Computed values

A (110)-oriented surface of AlMoRu (I4mm) (10.4 Å thick film) was studied in HSE06 hybrid DFT (remark: doubtful: it includes the strain energy of another functional's geometry), where its specific surface energy equals 2.64 J/m^2.
A (100)-oriented surface of NiO<sub>2</sub>Rb<sub>3</sub> (P4<sub>2</sub>/mnm) (12.5 Å thick film) was studied in HSE06 hybrid DFT (remark: doubtful: it includes the strain energy of another functional's geometry), where its specific surface energy equals 0.44 J/m^2.
The (100) surface of Cu2Ge (P4/nmm) (9.2 Å film) was studied in rMS-RPBEl (remark: doubtful: it includes the strain energy of another functional's geometry), where its specific surface energy equals 1.16 J/m^2.
Within PET-OMAD-S (machine-learned potential), a (010)-oriented surface of AlAs<sub>2</sub>In<sub>2</sub>Sb (Cm) (8.6 Å thick film) is found to have a specific surface energy of 0.52 J/m^2.
A (100)-oriented surface of Au<sub>8</sub>Ga<sub>2</sub>Mg (C2/m) (14.2 Å thick film) was studied in DFT (PBEsol), where its specific surface energy equals 0.89 J/m^2.
Within DFT (PBEsol), a (100) slab of Pt6IrFe (I4/mmm) (3.9 Å thick film) is found to have a specific surface energy of 2.45 J/m^2.
A (010)-oriented surface of AgHgIS (P2<sub>1</sub>2<sub>1</sub>2<sub>1</sub>) (11.3 Å thick film) was studied in HSE06 hybrid DFT, where its specific surface energy equals 0.08 J/m^2.
Within r²SCAN+SOC, a (110)-oriented surface of NbTa<sub>4</sub>W<sub>5</sub> (P4/mmm) (9.1 Å thick film) (remark: doubtful: it includes the strain energy of another functional's geometry) is found to have a specific surface energy of 3.04 J/m^2.
A (010)-oriented surface of O<sub>7</sub>Ti<sub>2</sub>V<sub>2</sub> (C2/m) (4.3 Å thick film) was studied in r²SCAN+D3(BJ)-ATM (remark: doubtful: it includes the strain energy of another functional's geometry), where its specific surface energy equals 1.36 J/m^2.
A (11-20)-oriented surface of IrMgO<sub>6</sub>Sr (P312) (5.2 Å thick film) was studied in DFT (PBEsol), where its specific surface energy equals 0.67 J/m^2.
A (010)-oriented surface of BiMnO<sub>4</sub> (Cmmm) (10.1 Å thick film) was studied in HSE06 hybrid DFT (remark: doubtful: it includes the strain energy of another functional's geometry), where its specific surface energy equals 0.77 J/m^2.
Within r2SCAN meta-GGA, a (010)-oriented surface of Mn<sub>2</sub>Se<sub>4</sub>Ti (Cm) (7.0 Å thick film) is found to have a specific surface energy of 0.36 J/m^2.